ordered Hf₀.₅Zr₀.₅O₂ (space group Cmmm), zirconium vacancy by r2SCAN with HSE06 band edges => transition level above valence band (+1/0) 0.89 eV, transition level below conduction band (+1/0) 4.41 eV, transition level above valence band (0/-1) 1.22 eV, transition level below conduction band (0/-1) 4.08 eV
NaLaGa4S8 (space group Fddd), interstitial H by HSE06 hybrid DFT => transition level above valence band (+1/-1) 2.20 eV, transition level below conduction band (+1/-1) 1.02 eV
Hf₂Pd₂AlSb (space group I4̄2d), oxygen replacing antimony by r2SCAN with HSE06 band edges (remark: further charges may be stable) => transition level above valence band (0/-1) 0.24 eV, transition level below conduction band (0/-1) 0.45 eV
K₄GeSe₄ (space group P4̄3n), antimony replacing germanium, Wyckoff 6c, x = 0.25, y = 0.5, z = 0 by HSE06 hybrid DFT => transition level above valence band (+1/0) 1.82 eV, transition level below conduction band (+1/0) 1.41 eV, transition level above valence band (0/-1) 2.50 eV, transition level below conduction band (0/-1) 0.73 eV
Mg2GeSe4 (space group Pnma), interstitial Se by r2SCAN with HSE06 band edges (remark: further charges may be stable) => transition level above valence band (+2/+1) 0.48 eV, transition level below conduction band (+2/+1) 1.94 eV, transition level above valence band (+1/0) 0.57 eV, transition level below conduction band (+1/0) 1.86 eV, transition level above valence band (0/-2) 2.35 eV, transition level below conduction band (0/-2) 0.08 eV
bixbyite In2O3 (space group Ia-3), Mo on In's site, site 24d at 0.28 0 0.25 by HSE06 hybrid DFT (remark: further charges may be stable) => transition level above valence band (+3/+2) 1.59 eV, transition level below conduction band (+3/+2) 1.00 eV
CaCuSF (space group P4/nmm), interstitial H by HSE06 hybrid DFT (remark: further charges may be stable) => transition level above valence band (+1/-1) 1.35 eV, transition level below conduction band (+1/-1) 1.54 eV
wurtzite GaN (space group P63mc), interstitial F next to interstitial H by HSE06 hybrid DFT (remark: F_i–H_i(+2) can rearrange into a lower defect; F_i–H_i can rearrange into a lower defect) => transition level above valence band (+2/+1) 0.03 eV, transition level below conduction band (+2/+1) 3.17 eV